When Sn at a Σ3(110) twist GB in bcc Mo (one solute atom per 0.84 nm²) is calculated with RPBE (remark: only its sign in r2SCAN was checked against measurements), the Rice-Wang change in cleavage work per impurity atom (negative when embrittling), impurity at its minimum-energy site on either cleaved surface is -2.16 eV.

We ran r²SCAN on F at the fcc Rh Σ9 (114)[1-10] symmetric tilt GB (one solute atom per 1.23 nm²) (remark: only its sign was checked against measurements; the host has moments that may be an artifact; the fracture surfaces are metastable) and found that its Δ(2γ_int) per solute atom in the Rice-Wang model, solute in the as-cleaved position (negative = embrittling) is -2.95 eV and its areal change in separation energy caused by the solute, with no solute rearrangement to other sites on the fracture surface is -0.39 J/m2.

We ran GGA-PBEsol on Ni-site Co at the (110) twin boundary in NiSi (MnP structure type) (one solute atom per 0.68 nm²) (remark: not checked against measurements; the fracture surfaces are metastable) and found that its Δ(2γ_int) per solute atom in the Rice-Wang model, solute in the as-cleaved position (negative = embrittling) is 0.49 eV.

We ran RPBE on Mg substituting for Al at the Σ5 (310)[001] symmetric tilt grain boundary in CsCl-type RuAl (one solute atom per 0.84 nm²) (remark: not checked against measurements) and found that its Rice-Wang change in cleavage work per impurity atom (negative when embrittling), impurity at its minimum-energy site on either cleaved surface is -0.35 eV.

We ran RPBE on Al replacing Si at the (112)[1-10] STGB in C11b MoSi₂ (one solute atom per 0.82 nm²) (remark: not checked against measurements) and found that its Rice-Wang change in cleavage work per impurity atom (negative when embrittling), impurity at its minimum-energy site on either cleaved surface is 0.23 eV.

When W-segregated Ru(0001)/TaN(0001) coincidence interface, with TaN in the WC prototype and N-terminated (one solute atom per 1.01 nm², matched at 16:13 surface cells, rotated by 13.9°, TaN strained by 2.2% and 2.2%) is calculated with GGA-PBEsol (remark: the same calculation in r2SCAN missed its lab check; an idealized interface, with no sites tried inside the TaN; the fracture surfaces are metastable), the ΔW_sep per solute atom (Rice-Wang), solute on the TaN fracture surface, negative for embrittlement is 0.76 eV.

We ran GGA-PBEsol on Al occupying a Ni site at the coincidence-site-lattice Σ5 (310)[001] symmetric tilt boundary in fluorite NiSi₂ (one solute atom per 0.92 nm²) (remark: not checked against measurements; the fracture surfaces are metastable; the cut leaves faces that lie above the crystal's plain ones) and found that its Δ(2γ_int) per solute atom in the Rice-Wang model, solute in the as-cleaved position (negative = embrittling) is -0.31 eV.

We ran RPBE on Ti replacing W at the (112)[1-10] STGB in C11b WSi₂ (one solute atom per 0.82 nm²) (remark: not checked against measurements) and found that its Rice-Wang change in cleavage work per impurity atom (negative when embrittling), impurity at its minimum-energy site on either cleaved surface is 0.17 eV.

We ran GGA-PBEsol on B substituting for Si at the coincidence interface of tetragonal WSi2(110) with Si-terminated 3C-SiC(111) (one solute atom per 0.71 nm², matched at 4:9 surface cells, rotated by 0.2°, SiC strained by -1.7% and -2.5%) (remark: the same calculation in r2SCAN missed its lab check; an idealized interface, with no sites tried inside the SiC; includes a transfer of charge that parted faces wouldn't have) and found that its ΔW_sep per solute atom (Rice-Wang), solute on the SiC fracture surface, negative for embrittlement is 0.30 eV.

We ran r²SCAN on the Cl atom at the [1-210]-axis symmetric tilt grain boundary on the (10-13) plane of hcp Ru (one solute atom per 0.67 nm²) (remark: only its sign was checked against measurements; the host has moments that may be an artifact) and found that its Rice-Wang change in cleavage work per impurity atom (negative when embrittling), impurity at its minimum-energy site on either cleaved surface is -5.16 eV and its ΔW_sep per unit area with the solute on its preferred fracture surface, at the most stable site is -1.24 J/m2.

When Ti substituting for Al at the Σ3 (112)[1-10] symmetric tilt grain boundary in CsCl-type RhAl (one solute atom per 0.87 nm²) is calculated with r²SCAN (remark: not checked against measurements), the Rice-Wang change in cleavage work per impurity atom (negative when embrittling), impurity at its minimum-energy site on either cleaved surface is -0.20 eV, the ΔW_sep per unit area with the solute on its preferred fracture surface, at the most stable site is -0.04 J/m2 and the free-surface segregation energy ΔE_seg^FS in RhAl, relative to the solute on a substitutional bulk site, for the most stable site on either fracture surface (negative = segregation favored) is -0.42 eV.

When Si-site Mo at the (011) twin boundary in the C54 phase of TiSi₂ (one solute atom per 1.13 nm², with a the shortest axis and c the longest) is calculated with RPBE (remark: not checked against measurements; the fracture surfaces are metastable), the Rice-Wang change in cleavage work per impurity atom (negative when embrittling), impurity at its minimum-energy site on either cleaved surface is -0.38 eV.

We ran RPBE on an interstitial boron atom at the commensurate interface between tetragonal MoSi₂(110) and the Ta-terminated (0001) surface of WC-type TaN (one solute atom per 0.71 nm², matched at 4:9 surface cells, rotated by 0.1°, TaN strained by 2.8% and 2.5%) (remark: the same calculation in r2SCAN missed its lab check; an idealized interface, with no sites tried inside the TaN; the conductor would break within itself first) and found that its ΔW_sep per solute atom (Rice-Wang), solute on the MoSi₂ fracture surface, negative for embrittlement is 0.28 eV.

When NiAl (CsCl prototype), Σ3 (112)[1-10] symmetric tilt grain boundary, Ru on Ni site (one solute atom per 0.80 nm²) is calculated with RPBE (remark: not checked against measurements), the Δ(2γ_int) per solute atom in the Rice-Wang model, solute in the as-cleaved position (negative = embrittling) is 0.58 eV.

We ran GGA-PBEsol on interstitial O at the coincidence interface of Al3Sc(111) with Ti(0001) (one solute atom per 0.87 nm², matched at 1:4 surface cells, rotated by 0°, Ti strained by -1.6% and -1.6%) (remark: the same calculation in r2SCAN missed its lab check; an idealized interface, with no sites tried inside the Ti; the conductor would break within itself first) and found that its ΔW_sep per solute atom (Rice-Wang), solute on the Al₃Sc fracture surface, negative for embrittlement is 0.02 eV.

We ran GGA-PBEsol on S at the Σ27(115)[1-10] STGB in fcc Cu (one solute atom per 1.00 nm²) (remark: only its sign in r2SCAN was checked against measurements; the fracture surfaces are metastable) and found that its Δ(2γ_int) per solute atom in the Rice-Wang model, solute in the as-cleaved position (negative = embrittling) is -1.33 eV.